First-principles data

With GGA-PBEsol, we obtain for Nb2Mg2O7(110) surface (C2/m) (film thickness 15.5 Å) a surface energy of 0.8 J/m².
Calculations on HfScP2(110) surface (I4_1/amd) (film thickness 5.5 Å) with GGA-PBEsol yield a surface energy of 1.9 J/m².
Calculations on BiInMg(110) surface (F-43m) (film thickness 7.4 Å) with HSE06 (remark: doubtful: it includes the strain energy of another functional's geometry) yield a surface energy of 0.5 J/m².
Calculations on W5Ta2(0001) surface (R-3m) (film thickness 12.9 Å) with LDA (remark: doubtful: it includes the strain energy of another functional's geometry) yield a surface energy of 3.8 J/m².